Relaxed structures from a DFT study of O on Sb's site at the Sb core of the 90° Shockley partial in GaSb (F-43m)

They can include metastable forms and reference structures, such as a clean host or a free molecule. Learned potentials proposed many of the starting structures, and made any amorphous part.

The defect in the dipole's cell (Ga288OSb287, charge +1), relaxed in r2SCAN:
576
Lattice="21.2393 -21.3152 0.0118 23.7565 21.3152 -0.032 0 0 17.3492" pbc="T T T"
Sb 22.118 -18.205 0.035
Ga 24.597 -17.307 0.025
Sb 16.968 -14.64 0.026
Sb 24.486 -14.647 0.014
Ga 19.475 -13.749 0.023
Ga 26.955 -13.711 0.002
Sb 11.882 -11.107 0.027
Sb 19.438 -11.085 0.014
Ga 21.946 -10.203 0.005
Sb 21.981 -7.54 0.002
Ga 9.307 -6.629 0.025
Ga 16.979 -6.645 0
Sb 9.215 -3.96 0.028
Ga 4.146 -3.109 0.034
Ga 19.657 -3.102 -0.007
Ga 34.381 -2.821 0.03
Sb 20.025 -0.453 -0.006
Sb 22.87 3.107 -0.011
Sb 38.361 3.074 0.033
Sb 15.526 3.237 -0.004
Ga 25.398 4.004 -0.012
Ga 40.853 4.017 0.012
Ga 18.002 4.069 -0.007
Sb 33.114 6.575 0.019
Sb 18.068 6.706 0
Sb 25.513 6.664 -0.007
Ga 28.039 7.532 0
Ga 35.634 7.51 0.005
Ga 20.556 7.574 -0.008
Sb 20.574 10.224 0.004
Sb 28.072 10.2 0.002
Ga 15.593 11.096 0.019
Ga 23.064 11.112 -0.004
Ga 30.593 11.076 0.018
Sb 23.018 13.771 0.003
Sb 30.561 13.753 0.006
Ga 18.022 14.629 0.02
Ga 25.516 14.652 0.001
Sb 25.402 17.314 0.003
Ga 20.363 18.199 0.027
Sb 39.149 -4.039 0.058
Sb 41.243 -0.463 0.062
Sb 3.761 -0.45 0.115
Ga 1.217 0.448 0.062
Ga 8.597 0.432 0.09
Ga 38.694 0.42 0.125
Ga 33.102 3.88 0.059
Sb 15.547 13.745 0.065
Ga 14.955 0.676 0.332
Ga 12.664 0.663 1.34
Ga 34.344 0.052 1.73
Sb 13.229 -3.863 2.009
Sb 31.518 -0.575 2.033
Sb 11.881 3.155 2.025
Sb 30.628 -11.081 2.133
Ga 33.127 -10.252 2.144
Sb 33.098 -7.621 2.14
Ga 28.218 -6.665 2.143
Ga 13.172 -6.555 2.101
Sb 28.33 -4.014 2.137
Ga 30.831 -3.153 2.138
Ga 15.857 -3.044 2.14
Sb 23.764 -0.441 2.138
Ga 26.329 0.445 2.07
Sb 34.427 2.823 2.137
Sb 26.665 3.096 2.137
Ga 29.247 3.937 2.14
Ga 7.036 4.06 2.127
Ga 14.295 4.151 2.128
Ga 9.42 7.603 2.095
Sb 18.383 -18.189 2.21
Ga 20.873 -17.293 2.203
Sb 20.746 -14.638 2.188
Sb 28.189 -14.614 2.153
Ga 15.663 -13.788 2.195
Ga 23.239 -13.753 2.178
Sb 15.653 -11.101 2.179
Sb 23.198 -11.094 2.169
Ga 10.626 -10.176 2.201
Ga 18.174 -10.202 2.185
Ga 25.689 -10.198 2.165
Sb 10.636 -7.475 2.188
Sb 18.212 -7.528 2.186
Sb 25.721 -7.545 2.157
Ga 20.739 -6.651 2.172
Ga 35.51 -6.6 2.196
Sb 5.454 -3.975 2.21
Sb 20.87 -3.985 2.176
Ga 23.4 -3.089 2.154
Ga 37.908 -3.092 2.212
Ga 7.964 -3.028 2.239
Sb 37.273 -0.507 2.2
Sb 16.416 -0.426 2.24
Ga 18.91 0.453 2.192
Ga 42.489 0.471 2.188
Sb 4.596 3.104 2.184
Sb 19.157 3.113 2.164
Ga 36.966 3.878 2.17
Ga 21.656 4.005 2.158
Sb 29.315 6.617 2.155
Sb 36.9 6.579 2.17
Sb 21.77 6.664 2.161
Sb 14.352 6.764 2.163
Ga 31.866 7.463 2.207
Ga 16.844 7.586 2.166
Ga 24.272 7.56 2.159
Sb 16.842 10.226 2.177
Sb 24.309 10.222 2.166
Sb 31.88 10.169 2.183
Ga 19.326 11.104 2.169
Ga 26.818 11.106 2.167
Sb 19.277 13.753 2.178
Sb 26.788 13.774 2.172
Ga 21.756 14.645 2.173
Ga 29.3 14.67 2.177
Sb 21.637 17.301 2.177
Ga 24.112 18.195 2.169
Sb 23.757 20.855 2.184
Sb 35.429 -3.917 2.26
Ga 5.073 0.455 2.266
Sb 7.665 -0.363 2.423
Sb 12.67 -0.377 3.874
Ga 30.109 0.366 4.131
Ga 12.075 -2.977 4.23
Sb 27.538 -0.464 4.221
Ga 10.68 4.109 4.225
Sb 10.656 6.742 4.249
Sb 24.477 -14.652 4.349
Ga 26.958 -13.763 4.337
Sb 19.447 -11.09 4.347
Sb 26.906 -11.115 4.33
Ga 14.391 -10.166 4.338
Ga 21.954 -10.207 4.338
Ga 29.39 -10.241 4.311
Sb 29.386 -7.608 4.316
Sb 14.409 -7.469 4.309
Sb 21.993 -7.545 4.332
Ga 31.883 -6.818 4.322
Ga 24.497 -6.648 4.322
Sb 31.908 -4.208 4.305
Sb 24.629 -3.991 4.311
Sb 39.169 -4.024 4.349
Ga 19.622 -3.078 4.339
Ga 27.14 -3.1 4.294
Sb 41.237 -0.447 4.316
Ga 22.56 0.455 4.338
Ga 38.671 0.453 4.258
Sb 30.506 3.005 4.309
Sb 15.444 3.108 4.273
Sb 22.885 3.109 4.321
Sb 38.33 3.103 4.346
Sb 8.207 3.227 4.329
Ga 17.929 3.997 4.323
Ga 25.417 4 4.303
Ga 40.839 4.016 4.337
Sb 18.037 6.656 4.33
Sb 25.528 6.666 4.319
Ga 20.529 7.542 4.326
Ga 28.056 7.544 4.314
Ga 35.632 7.489 4.342
Ga 13.13 7.616 4.326
Sb 13.113 10.243 4.323
Sb 20.558 10.198 4.331
Sb 28.097 10.221 4.328
Ga 15.593 11.125 4.324
Ga 23.05 11.095 4.334
Ga 30.623 11.123 4.337
Sb 15.545 13.773 4.325
Sb 23.007 13.755 4.339
Sb 30.624 13.817 4.337
Ga 18.025 14.643 4.337
Ga 25.502 14.639 4.337
Sb 25.379 17.299 4.338
Ga 20.38 18.215 4.333
Sb 22.123 -18.202 4.372
Ga 24.602 -17.304 4.365
Sb 16.975 -14.641 4.36
Ga 19.482 -13.753 4.355
Sb 11.882 -11.121 4.362
Ga 16.954 -6.607 4.352
Ga 9.389 -6.509 4.365
Sb 17.049 -3.931 4.36
Sb 9.411 -3.795 4.368
Ga 4.115 -3.123 4.368
Sb 3.747 -0.461 4.371
Sb 20.003 -0.429 4.412
Ga 15.157 0.434 4.388
Ga 1.233 0.456 4.359
Ga 33.162 3.691 4.38
Sb 33.142 6.46 4.354
Ga 34.272 -3.131 4.553
Ga 8.781 0.656 4.692
Sb 33.809 -0.547 4.991
Ga 11.067 0.645 5.698
Sb 31.225 -0.68 6.275
Ga 26.349 0.458 6.409
Sb 11.827 3.138 6.372
Ga 29.221 3.967 6.448
Ga 9.427 7.578 6.439
Sb 18.358 -18.199 6.544
Ga 20.854 -17.306 6.54
Sb 20.736 -14.647 6.53
Sb 28.184 -14.612 6.522
Ga 23.231 -13.765 6.521
Ga 15.701 -13.744 6.525
Sb 15.673 -11.072 6.504
Sb 23.186 -11.106 6.511
Sb 30.629 -11.099 6.477
Ga 10.625 -10.183 6.527
Ga 18.192 -10.194 6.512
Ga 25.676 -10.216 6.496
Ga 33.116 -10.24 6.509
Sb 25.696 -7.565 6.495
Sb 33.111 -7.616 6.511
Sb 10.633 -7.482 6.53
Sb 18.23 -7.528 6.502
Ga 20.753 -6.65 6.497
Ga 28.19 -6.703 6.485
Ga 13.166 -6.558 6.497
Sb 28.264 -4.06 6.479
Sb 5.427 -4.01 6.526
Sb 20.888 -3.989 6.489
Sb 13.215 -3.862 6.484
Ga 30.757 -3.267 6.452
Ga 7.925 -3.054 6.518
Ga 23.419 -3.093 6.478
Ga 37.965 -3.144 6.531
Sb 37.704 -0.484 6.508
Sb 23.811 -0.448 6.473
Ga 42.493 0.461 6.48
Sb 4.591 3.114 6.525
Sb 19.133 3.106 6.498
Sb 26.658 3.108 6.47
Ga 14.311 4.012 6.456
Ga 21.648 3.992 6.483
Ga 37.047 3.98 6.543
Ga 7.045 4.066 6.527
Sb 29.307 6.636 6.481
Sb 36.953 6.649 6.515
Sb 14.331 6.665 6.474
Sb 21.764 6.656 6.494
Ga 24.271 7.544 6.487
Ga 31.859 7.47 6.489
Ga 16.81 7.563 6.486
Sb 16.823 10.215 6.491
Sb 24.304 10.208 6.499
Sb 31.877 10.172 6.497
Ga 19.317 11.081 6.493
Ga 26.814 11.087 6.496
Sb 19.276 13.73 6.49
Sb 26.776 13.754 6.503
Ga 21.751 14.648 6.503
Ga 29.287 14.639 6.501
Sb 21.636 17.307 6.502
Ga 24.115 18.203 6.507
Sb 23.795 20.869 6.505
Ga 35.593 -6.763 6.556
Sb 35.562 -4.14 6.602
Ga 15.81 -3.005 6.55
Sb 7.33 -0.435 6.625
Ga 4.846 0.45 6.579
Ga 18.685 0.46 6.569
Sb 34.555 2.998 6.641
Sb 16.081 -0.343 6.732
Ga 35.236 0.403 6.959
Sb 11.062 -0.414 8.214
Ga 30.14 0.437 8.502
Ga 29.407 -10.209 8.646
Sb 14.443 -7.515 8.644
Ga 27.125 -3.096 8.642
Ga 11.716 -3.01 8.559
Sb 27.559 -0.456 8.568
Ga 38.895 0.427 8.648
Ga 22.56 0.459 8.618
Sb 30.49 3.077 8.617
Ga 25.408 3.999 8.64
Ga 10.693 4.084 8.558
Sb 10.645 6.712 8.605
Ga 13.133 7.558 8.641
Sb 13.123 10.185 8.644
Sb 22.112 -18.208 8.713
Ga 24.592 -17.312 8.703
Sb 24.48 -14.652 8.69
Sb 16.969 -14.639 8.702
Ga 19.476 -13.75 8.699
Ga 26.949 -13.72 8.678
Sb 11.882 -11.104 8.704
Sb 19.439 -11.085 8.689
Sb 26.914 -11.077 8.669
Ga 14.402 -10.196 8.677
Ga 21.946 -10.204 8.679
Sb 29.423 -7.565 8.654
Sb 21.98 -7.54 8.675
Ga 24.487 -6.652 8.664
Ga 31.916 -6.706 8.673
Ga 9.306 -6.632 8.699
Ga 16.98 -6.643 8.674
Sb 31.965 -4.06 8.666
Sb 39.201 -4.095 8.671
Sb 9.211 -3.961 8.703
Sb 17.107 -3.978 8.664
Sb 24.613 -3.989 8.658
Ga 4.143 -3.112 8.709
Ga 19.658 -3.099 8.66
Sb 41.381 -0.466 8.687
Sb 20.034 -0.45 8.655
Sb 8.269 3.107 8.666
Sb 22.876 3.11 8.653
Sb 38.351 3.058 8.709
Sb 15.526 3.239 8.667
Ga 33.091 3.899 8.715
Ga 40.841 4.016 8.695
Ga 17.999 4.08 8.661
Sb 33.108 6.587 8.687
Sb 18.061 6.721 8.664
Sb 25.517 6.66 8.658
Ga 28.046 7.527 8.655
Ga 35.634 7.513 8.678
Ga 20.554 7.576 8.662
Sb 20.568 10.225 8.669
Sb 28.073 10.195 8.669
Ga 15.608 11.056 8.682
Ga 23.061 11.11 8.667
Ga 30.6 11.055 8.678
Sb 15.577 13.688 8.714
Sb 30.563 13.739 8.675
Sb 23.013 13.769 8.673
Ga 18.049 14.582 8.667
Ga 25.512 14.65 8.674
Sb 25.398 17.312 8.676
Ga 20.397 18.183 8.684
Ga 34.465 -3.264 8.826
Sb 3.759 -0.453 8.797
Ga 1.215 0.446 8.751
Ga 8.59 0.428 8.768
Ga 14.957 0.676 9.005
Sb 35.001 -0.703 9.383
Ga 12.665 0.661 10.014
Sb 13.231 -3.862 10.683
Sb 37.601 -0.665 10.685
Ga 26.278 0.459 10.734
Sb 11.883 3.153 10.7
Sb 28.183 -14.626 10.829
Sb 23.191 -11.101 10.845
Sb 30.62 -11.105 10.809
Ga 33.122 -10.293 10.821
Ga 25.681 -10.205 10.84
Sb 33.107 -7.672 10.821
Sb 25.706 -7.552 10.832
Ga 20.732 -6.655 10.845
Ga 28.2 -6.676 10.817
Ga 13.173 -6.555 10.776
Sb 20.861 -3.988 10.846
Sb 28.295 -4.02 10.813
Ga 30.793 -3.168 10.833
Ga 23.387 -3.091 10.821
Ga 15.861 -3.042 10.813
Sb 31.086 -0.506 10.757
Sb 23.731 -0.44 10.805
Sb 19.159 3.12 10.832
Sb 26.649 3.103 10.809
Ga 21.661 4.006 10.827
Ga 29.223 3.959 10.81
Ga 7.033 4.05 10.803
Ga 14.296 4.148 10.802
Sb 29.305 6.632 10.829
Sb 36.882 6.558 10.847
Sb 21.769 6.666 10.833
Sb 14.354 6.76 10.837
Ga 9.415 7.583 10.771
Ga 16.846 7.581 10.844
Ga 24.275 7.555 10.829
Sb 24.305 10.219 10.839
Ga 19.33 11.092 10.845
Ga 26.816 11.101 10.839
Sb 26.783 13.77 10.846
Ga 29.298 14.661 10.847
Ga 24.115 18.191 10.849
Sb 18.375 -18.199 10.889
Ga 20.867 -17.3 10.883
Sb 20.74 -14.645 10.866
Ga 15.649 -13.801 10.869
Ga 23.234 -13.759 10.855
Sb 15.646 -11.11 10.855
Ga 10.625 -10.177 10.877
Ga 18.167 -10.209 10.859
Sb 10.635 -7.475 10.864
Sb 18.207 -7.533 10.861
Ga 35.584 -6.832 10.928
Sb 5.449 -3.981 10.885
Ga 37.998 -3.278 10.863
Ga 7.959 -3.031 10.915
Sb 16.425 -0.423 10.91
Ga 18.922 0.458 10.859
Ga 42.477 0.462 10.89
Sb 4.593 3.097 10.86
Ga 36.933 3.846 10.863
Ga 31.857 7.468 10.883
Sb 16.844 10.218 10.861
Sb 31.877 10.172 10.86
Sb 19.282 13.738 10.853
Ga 21.758 14.638 10.85
Sb 21.643 17.294 10.853
Sb 23.75 20.85 10.88
Sb 35.558 -4.213 11
Ga 5.062 0.449 10.951
Sb 34.286 3.007 10.955
Sb 7.656 -0.366 11.102
Ga 33.525 0.452 11.221
Sb 12.678 -0.377 12.548
Ga 12.078 -2.976 12.904
Sb 27.374 -0.457 12.947
Ga 29.856 0.444 12.874
Sb 15.448 3.108 12.948
Ga 10.68 4.103 12.9
Sb 10.655 6.734 12.926
Sb 22.122 -18.209 13.049
Ga 24.6 -17.31 13.04
Sb 16.956 -14.663 13.035
Sb 24.472 -14.659 13.024
Ga 19.466 -13.768 13.031
Ga 26.952 -13.773 13.012
Sb 11.879 -11.125 13.04
Sb 19.436 -11.104 13.022
Sb 26.896 -11.127 13.004
Ga 29.379 -10.261 12.983
Ga 14.387 -10.17 13.014
Ga 21.943 -10.218 13.014
Sb 21.979 -7.556 13.007
Sb 29.364 -7.631 12.986
Sb 14.408 -7.472 12.984
Ga 31.864 -6.865 12.982
Ga 24.48 -6.658 12.997
Ga 16.952 -6.609 13.027
Ga 9.389 -6.508 13.04
Sb 31.86 -4.256 12.976
Sb 24.596 -4 12.986
Sb 17.048 -3.933 13.035
Sb 9.412 -3.794 13.042
Ga 4.11 -3.127 13.047
Ga 19.622 -3.078 13.015
Ga 27.098 -3.109 12.97
Sb 41.164 -0.468 13
Ga 38.562 0.429 13.008
Ga 22.559 0.456 13.025
Sb 30.434 3.048 13.013
Sb 22.881 3.11 12.997
Sb 38.295 3.079 13.034
Sb 8.207 3.222 13.004
Ga 17.934 3.997 12.999
Ga 25.412 4 12.986
Ga 40.822 3.991 13.015
Sb 18.038 6.656 13.011
Sb 25.525 6.667 12.997
Ga 20.531 7.543 13.005
Ga 28.052 7.545 12.999
Ga 35.623 7.483 13.026
Ga 13.131 7.599 13.004
Sb 13.116 10.222 13.004
Sb 20.556 10.201 13.016
Sb 28.093 10.223 13.005
Ga 15.608 11.065 13.044
Ga 23.049 11.094 13.012
Ga 30.618 11.127 13.015
Sb 23.002 13.754 13.022
Sb 30.623 13.82 13.011
Ga 18.044 14.597 13.033
Ga 25.499 14.636 13.016
Sb 25.373 17.297 13.022
Ga 20.396 18.202 13.02
Sb 39.208 -4.075 13.056
Ga 34.272 -3.312 13.132
Sb 3.731 -0.465 13.059
Sb 20.002 -0.429 13.088
Ga 1.21 0.448 13.059
Ga 15.166 0.434 13.061
Sb 33.102 6.534 13.091
Sb 15.578 13.698 13.093
Ga 33.071 3.814 13.175
Ga 8.785 0.652 13.366
Sb 33.747 -0.737 13.626
Ga 11.072 0.644 14.37
Sb 31.128 -0.691 14.879
Sb 11.828 3.137 15.049
Sb 28.222 -4.074 15.145
Ga 30.705 -3.286 15.111
Ga 14.312 4.009 15.134
Ga 9.428 7.579 15.114
Sb 18.355 -18.208 15.218
Ga 20.854 -17.314 15.212
Sb 20.73 -14.655 15.204
Sb 28.185 -14.612 15.197
Ga 15.672 -13.78 15.201
Ga 23.226 -13.771 15.195
Sb 15.658 -11.098 15.179
Sb 23.18 -11.112 15.186
Sb 30.628 -11.099 15.151
Ga 10.625 -10.178 15.205
Ga 18.178 -10.21 15.187
Ga 25.67 -10.223 15.171
Ga 33.118 -10.247 15.181
Sb 25.684 -7.573 15.168
Sb 33.103 -7.621 15.178
Sb 10.634 -7.479 15.204
Sb 18.221 -7.541 15.178
Ga 20.745 -6.658 15.175
Ga 28.175 -6.714 15.155
Ga 13.168 -6.557 15.172
Sb 5.429 -4.009 15.202
Sb 20.878 -3.995 15.169
Sb 13.218 -3.862 15.158
Ga 37.968 -3.174 15.21
Ga 7.927 -3.054 15.192
Ga 23.408 -3.098 15.166
Ga 15.812 -3.005 15.226
Sb 23.781 -0.451 15.184
Ga 42.396 0.442 15.196
Ga 18.687 0.457 15.249
Ga 26.305 0.466 15.17
Sb 4.595 3.114 15.198
Sb 19.134 3.103 15.175
Sb 26.635 3.113 15.168
Ga 36.979 3.902 15.238
Ga 21.648 3.991 15.164
Ga 29.192 3.976 15.172
Ga 7.047 4.067 15.2
Sb 29.295 6.646 15.179
Sb 36.919 6.593 15.192
Sb 14.333 6.66 15.155
Sb 21.764 6.655 15.173
Ga 16.816 7.546 15.181
Ga 24.271 7.544 15.167
Ga 31.832 7.518 15.213
Sb 16.833 10.194 15.208
Sb 24.305 10.208 15.177
Sb 31.867 10.204 15.192
Ga 19.318 11.084 15.188
Ga 26.814 11.087 15.176
Sb 19.274 13.736 15.207
Sb 26.777 13.754 15.18
Ga 29.286 14.641 15.177
Ga 21.748 14.651 15.19
Sb 21.628 17.313 15.203
Ga 24.107 18.206 15.194
Sb 23.736 20.866 15.198
Ga 35.561 -6.718 15.263
Sb 35.527 -4.063 15.304
Sb 37.594 -0.537 15.278
Sb 7.335 -0.435 15.299
Ga 4.853 0.45 15.251
Sb 16.083 -0.343 15.408
Sb 34.489 2.846 15.364
Ga 35.052 0.132 15.738
Sb 11.066 -0.413 16.886
Ga 11.718 -3.009 17.233
Ga 30.271 0.376 17.249
Ga 10.695 4.089 17.233
Sb 26.922 -11.066 17.342
Ga 14.401 -10.198 17.349
Ga 29.416 -10.187 17.316
Sb 14.443 -7.518 17.318
Sb 29.435 -7.538 17.32
Ga 24.49 -6.652 17.342
Ga 31.932 -6.663 17.326
Sb 17.106 -3.981 17.342
Sb 24.618 -3.989 17.339
Sb 31.984 -4.003 17.294
Ga 27.133 -3.094 17.329
O 34.486 -0.849 17.317
Sb 27.629 -0.465 17.265
Ga 22.545 0.456 17.325
Sb 30.508 3.044 17.302
Sb 8.271 3.111 17.34
Sb 10.647 6.719 17.282
Ga 13.134 7.566 17.318
Sb 13.119 10.196 17.323
